DFT results

crystal; theory; remark; activation barrier from the adsorbed reactant [eV]
the reaction cyclo[CH(SiI)CHCHCHCH]* → (Cp)* + SiI* on Mo/Si-terminated tetragonal MoSi2(110); RPBE//rev-vdW-DF2; "the saddle has no imaginary mode on a rigid slab; the barrier may be too low, as DFT didn't follow the whole path; a much lower path may exist"; 0.76